DFT results

Formula & Symmetry & Theory & G_Hill [GPa] & Aggregate Young's modulus Y (VRH) [GPa] & C11 [GPa] & C12 [GPa] & C13 [GPa] & C33 [GPa] \\
\hline
Cd2Zn5S5Te2 & R3m & PET-OMat-S (machine-learned potential) & 22.83 & 59.91 & 83.07 & 39.42 & 33.08 & 102.0 \\
Sr4PBiO & I4mm & PET-MAD-S 1.6 (machine-learned potential) & 28.91 & 70.22 & 85.66 & 24.34 & 18.55 & 76.11 \\